Calculated properties

* Al2GeI2, Sb_{Ge} defect in a sheet, 1/7 substitution: rVV10 D(E) averaged from about 0.4 eV below to about 0.4 eV above E_F 0.242 states/eV per atom
* A15 IrTi3: LAK (remark: doubtful: the average over energy may be far from the value at the Fermi level itself, and can even change the other way) D(E) averaged from about 0.4 eV below to about 0.4 eV above E_F 1.146 states/eV per atom